Simulation summary

aluminum-assisted abstraction RhCl(CO)2* + Al* → Rh(CO)2* + AlCl* on Rh(211) precovered with 5.6 Al per nm², 1.07 nm² cell / rev-vdW-DF2 / Rh-Cl bond length in the transition state (breaking bond): 2.62 Å / Cl–Al distance in the transition state, forming bond: 2.93 Å / imaginary frequency of the transition state (magnitude, rigid slab): 26 cm-1 / q_Bader(ads) at the TS: -0.38 e / ZPVE correction to the forward barrier height: -0.03 eV